O₆Si₂Ti in C2 by DFT-PBE => cell volume per atom 15 Å3/atom
Al₂As₃Ga in P3m1, (0001) in-plane biaxial strain of -2.4% by GFN1-xTB (tight binding) => cell volume per atom 22 Å3/atom
murdochite-type MnNi₆O₈ by DFT-r2SCAN => net spin moment 0.2 μB/atom
SSeTi in P6̄m2, P6̄m2 configuration, 50% heteroatomic pairs by PBE+D3(BJ) => theoretical density 4.489 g/cm3, mean nearest-neighbor separation 2.480 Å, a-axis lattice constant 3.381 Å, cell parameter along the c axis 23.75 Å
CsLiN₂Sn in P4̄m2, (001) in-plane biaxial strain of -0.5% by PET-OMat-S (machine-learned potential) => ΔE vs. the undeformed cell 0.387 meV/atom, direction-averaged in-plane stress σip (positive for tension) -0.631 GPa
BrCl₂ISr₂ in R3m, (0001) in-plane biaxial strain of +3.6% by DFT-PBEsol => average electron effective mass 0.34 m0
GaInO₃ II by DFT (LDA) => theoretical Eg^dir 1.824 eV [experiment: GaInO3 (β-Ga2O3 type, C2/m): band gap = 3.3 eV (approximate)]
TiS2 in P-3m1 by PBE+D3(BJ) => theoretical density 3.446 g/cm3, mean nearest-neighbor separation 2.409 Å, a-axis lattice constant 3.359 Å, cell parameter along the c axis 5.522 Å, average distance from the Ti site to its 6 nearest neighbors 2.409 Å [experiment: density = 3.24 g/cm³, a = 3.407, c = 5.695 Å (CdI2 type, single crystal, X-ray diffraction)]
B₁₂Zr in Fm3̄m by DFT-PBEsol => DOS near EF (about ±0.4 eV) 0.099 states/eV per atom
Cd₃S₄Zn in P3m1, cell parameters taken from Cd₃ZnSe₄ by HSE06@PBE => theoretical band gap 1.7 eV
C₃GeSi₃Sn in P3m1, under 4 GPa pressure by rev-vdW-DF2 => a-axis lattice constant 3.184 Å, cell parameter along the c axis 25.08 Å, theoretical density 4.701 g/cm3, mean nearest-neighbor separation 1.987 Å, distance from tin to the closest atom in its first coordination shell 2.041 Å, d_max from Sn to its first coordination shell 2.245 Å
WMoSe4, sheet by DFT-PBE => E_vac − E_VBM 5.2 eV
Cu₂HgSiTe₄ in Aem2 by PET-OMat-S+D3(BJ) (machine-learned potential) => bulk modulus K 54 GPa
Ni3Sn4 in C2/m by DFT (LDA) => DOS near EF (about ±0.2 eV) 0.407 states/eV per atom
Co₃Fe₅ in C2/m, (001) in-plane biaxial strain of -1.2% by DFT-PBEsol => a-axis lattice constant 4.798 Å, b 7.815 Å, cell parameter along the c axis 4.679 Å, theoretical density 8.768 g/cm3, mean nearest-neighbor separation 2.396 Å, distance from iron to the closest atom in its first coordination shell 2.399 Å
GaS₂SbTe in Imm2, under 4 GPa pressure by DFT-r2SCAN => d_max from Sb to its first coordination shell 2.810 Å, ΔV/V0 -14.14 %